- VMoS2Te2 (P-6m2, #187): DFT (LDA) (remark: doubtful) DOS near E_F (about ±0.4 eV) 0.542 states/eV per atom
- ordered Hf0.5Zr0.5N (P-6m2, #187), substitutional oxygen on the nitrogen site (O_{N}), under -1.2% of biaxial strain in the (0001) plane, 25% O: DFT-PBEsol DOS near E_F (about ±0.4 eV) 0.308 states/eV per atom
- LiFeP (P4/nmm, #129): PBE+SOC DOS near E_F (about ±0.4 eV) 0.491 states/eV per atom
- Sc5N4P (R-3m, #166): r²SCAN+D3(BJ)-ATM DOS near E_F (about ±0.4 eV) 0.153 states/eV per atom
- Mg2InSn (Cmmm): revPBE+D3(BJ) (remark: doubtful: the k-mesh, or the interpolation on it, may be too coarse) DOS near E_F (about ±0.4 eV) 0.386 states/eV per atom
- NaCd2Ga (F-43m, #216): r²SCAN+D4 (remark: doubtful) DOS near E_F (about ±0.4 eV) 0.299 states/eV per atom
- HfN (F-43m, #216): DFT-PBEsol DOS near E_F (about ±0.4 eV) 0.334 states/eV per atom
- NbSiAs (P4/nmm, #129), substitutional indium on the silicon site (In_{Si}), 1 in 8: DFT-PBE DOS near E_F (about ±0.4 eV) 0.276 states/eV per atom
- Si3CSn2 (P3m1, #156), substitutional cobalt on the silicon site (Co_{Si}) (next to 1 Si and 3 Sn), 1 in 12: DFT-PBEsol DOS near E_F (about ±0.4 eV) 0.285 states/eV per atom
- Sn2Si3C4Ge (Cm, #8), neutral germanium on the tin site (Ge_{Sn}) (next to 3 C and 1 Ge), 30-atom cell: DFT-PBEsol DOS near E_F (about ±0.4 eV) 0.141 states/eV per atom
- RhCo (P-6m2, #187): rSCAN DOS near E_F (about ±0.4 eV) 0.842 states/eV per atom, degree of spin polarisation around E_F -41.37 %, maximum local spin moment 2.082 Bohr magnetons
- TiN, substitutional boron on the nitrogen site (B_{N}), 1 in 16: rSCAN DOS near E_F (about ±0.4 eV) 0.398 states/eV per atom